compound; space group; method; remark; magnetic moment [μB/atom]; lab value
MnF; #166; r2SCAN+U; -; 0.00; -
CuWB; #63; DFT (PBE); -; 0.00; -
TlTmTe2; R-3m; DFT (PBE); 4f moments left out; 0.00; -
Co11Dy3B4; #191; DFT (PBE); 4f moments left out; 0.40; saturation moment per atom = 1.06 μB
HfFe3Co8Al4; Pm-3m; r2SCAN meta-GGA; -; 1.00; -
Fe2Ni3SiO8; #166; r2SCAN meta-GGA; -; 0.29; -
Cs2SeBr6; #164; r2SCAN+rVV10; -; 0.00; -
Sn3Pb2NbCs3; #63; DFT (PBE); -; 0.00; -
ZnB2O4; #7; DFT (PBE); -; 0.00; -
SnMgK2O4; #82; r2SCAN meta-GGA; -; 0.00; -
NiLi2H6; #225; r2SCAN meta-GGA; -; 0.00; -
TmScO3; R32; r2SCAN meta-GGA; 4f moments left out; 0.00; -
Ni16V6Si7; #225; r2SCAN meta-GGA; the magnetic order is undecided; 0.12; -
FeCs3Cl4F2; #123; r2SCAN+U+rVV10; -; 0.00; -
KClO4; #216; HSE06 hybrid DFT; -; 0.00; -
RbLa2F7; P-3m1; r2SCAN+rVV10; -; 0.00; -